Q: What does ωB97X-D3(BJ) give for gaseous MoF5 (name: molybdenum pentafluoride)?
A: The shortest Mo-F distance (center to ligand) is 1.790 Å, the longest Mo-F distance (center to ligand) is 1.865 Å, the smallest F-Mo-F angle is 90 degrees and the largest F-Mo-F angle is 179 degrees.